{"formula": "hexagonal BN", "sg": "P-6m2", "xc": "rev-vdW-DF2", "remark": "doubtful", "unit cell dimension c [Å]": 6.522, "observed": "a = 2.504, c = 6.674 Å (α-BN, graphite type)"}
{"formula": "hcp Zn", "xc": "PBEsol", "remark": "doubtful", "unit cell dimension c [Å]": 4.896, "maximum first-shell Zn–neighbour separation r_max [Å]": 2.870, "observed": "a = 2.66, c = 4.94 Å (hcp, 298 K)"}
{"formula": "tetragonal PbTiO3", "sg": "P4mm", "xc": "r2SCAN", "remark": "doubtful", "unit cell dimension c [Å]": 4.363, "observed": "a = 3.902, c = 4.156 Å (tetragonal perovskite, single crystal, 298 K, neutron diffraction)"}